Compound  Space group  System  Theory  HSE06 mean phonon thermal conductivity κph from the Boltzmann transport equation for 20 nm grains at 300 K with the mass of one atomic species altered [W/m-K]
strontium aluminum vanadium oxide (Sr2AlVO6)  Fm-3m, no. 225  temperature: 300, grain: 20, mass of: Sr, mass: 40.0  Boltzmann equation in the hybrid HSE06, with Sr's mass set to 40  5.24
CuCoO2 delafossite  -  temperature: 300, grain: 20, mass of: Co, mass: 27.0  Boltzmann equation in the hybrid HSE06, with Co's mass set to 27  21.36
MoSiN4  R3m  temperature: 300, grain: 20, mass of: Si, mass: 88.9  Boltzmann equation in the hybrid HSE06, with Si's mass set to 88.9  15.58
Be2SeS  P-4m2, no. 115  temperature: 300, grain: 20, mass of: S, mass: 79.0  Boltzmann equation in the hybrid HSE06, with S's mass set to 79  14.59